Simulation summary

HSE06 ΔSCF on r²SCAN+rVV10 geometries predicts that a Cl atom (bonded to Al; one of 3 alike) of intact adsorbed AlCl3 on α-quartz SiO₂(0001) with a geminal silanol density of 9.7 nm⁻² (surface coverage 0.70 nm⁻²) (remark: not checked against measurements) has a core-level Cl 2p3/2 binding-energy shift (relative to Cl bonded to Al in gaseous AlCl3) of -1.69 eV.